Calculated properties

| Compound | Space group | Case | Method | Remark | Result |
|---|---|---|---|---|---|
| Pd2PtAu | P4/mmm, no. 123 | - | SevenNet-0 (machine-learned potential) | - | lowest optical phonon frequency at Γ (imaginary shown as negative) 57.89 cm⁻¹ |
| AcLaTl2Se2S2 | P2/m, no. 10 | applied [010]–[100] shear of +1.5% | DFT-PBEsol | without LO-TO splitting | highest phonon wavenumber at q = 0 (without LO–TO splitting) 223 cm⁻¹ |
| Hg2Br3I | Cm | at 2 GPa | HSE06+D3 | - | average volume per atom 31.1 Å^3/atom |
| TaSi2C3 | P3m1, no. 156 | - | PET-OMAD-S (machine-learned potential) | - | elastic tensor component C44 49.27 GPa; VRH Poisson's ratio 0.306; polycrystalline longitudinal sound velocity 7.074 km s⁻¹; shear sound speed (polycrystalline) 3.737 km s⁻¹; θ_D from elastic constants 549.5 K |